PbSi5 in P3m1, no. 156
functional: GGA-PBEsol
DOS within ~0.2 eV of E_F: 0.161 states/eV per atom
G_VRH: 36.40 GPa
Young's modulus E in the Hill approximation: 93.18 GPa
elastic stiffness coefficient c11: 119.6 GPa
elastic stiffness coefficient c12: 50.51 GPa
elastic stiffness coefficient c13: 38.64 GPa

Er4FeGe in P4/mcc, no. 124
functional: GGA-PBE
formation enthalpy: -0.28 eV per atom

TiTaAl4 in Imma, no. 74, +3% uniaxial strain along [010]
functional: MACE-MPA-0 (machine-learned potential)
E(ε) − E(0): 5.002 meV per atom
tension-positive uniaxial stress: 3.409 GPa

Ti4MoCN4 in R3m, no. 160
functional: SCAN
computed band-gap energy: 0.00 eV

In2GaAs3 in I-4m2, no. 119, -1.2% biaxial strain in the (001) plane
functional: HSEsol
computed band-gap energy: 0.55 eV

PbZnSSe in P4/mmm, no. 123
functional: r²SCAN
volume: 23.1 A^3/atom

ordered In0.125Ga0.875Se in P3m1, no. 156
functional: HSE06@PBE
computed min. direct gap: 1.335 eV

ordered Si0.25Ge0.75O2 in Immm, no. 71, -3% biaxial strain in the (001) plane
functional: GLLB-SC
effective mass of electrons: 0.35 m₀

BaSrNi6 in P3m1
functional: GGA-PBE
largest atomic spin magnetic moment: 0.420 Bohr magnetons

Rb4Cd2CS2 in P4/mmm
functional: PET-MAD-S 1.6 (machine-learned potential)
remark: without LO-TO splitting
top zone-centre optical mode: 239 cm-1

ordered AgTa0.5Nb0.5O3 in R3, no. 146
functional: GGA-PBE
effective mass of electrons: 0.61 m₀

SbGaAs2 in P-4m2, no. 115
functional: GGA-PBE
DOS within ~0.2 eV of E_F: 0.464 states/eV per atom
mean Fermi velocity ⟨v_F⟩: 5.143 10⁵ m/s

MgZn2O3 in Cm, no. 8
functional: GGA-PBEsol
formation enthalpy: -1.90 eV per atom

SrSnZr2O6 in P4/mmm, no. 123
functional: GGA-PBEsol
computed band-gap energy: 2.86 eV

Sc2YN3 in Immm, on the lattice of Sc2InN3
functional: GGA-PBE
average nearest-neighbor distance: 2.242 angstrom
mean Y-site bond distance (CN = 6): 2.333 angstrom

ReSSe in P-3m1, no. 164
functional: SCAN
DOS within ~0.2 eV of E_F: 0.576 states/eV per atom